| Compound | System | Theory | Remark | Result |
|---|---|---|---|---|
| gaseous dichlorobis(cyclopentadienyl)zirconium (ZrCp2Cl2) | Zr atom (bonded to 2 Cl and 10 C), isolated molecule | r2SCAN+rVV10 | - | bond distance R(Zr–Cl) 2.42 angstrom; minimum Zr–C bond length 2.51 angstrom; max. Zr-C bond distance 2.55 angstrom |
| MgO(100) (clean surface) | Zr atom (bonded to 4 Cl, and to O of the surface) of intact adsorbed ZrCl4, adsorbed at an areal density of 0.71/nm² | r2SCAN+rVV10 | a bond of the surface opens | bond distance R(Zr–Cl) 2.45 angstrom; adsorbate–surface Zr–O bond length 1.92 angstrom; height along the surface normal, measured from the adsorbate-free slab's topmost heavy atom 2.4 angstrom |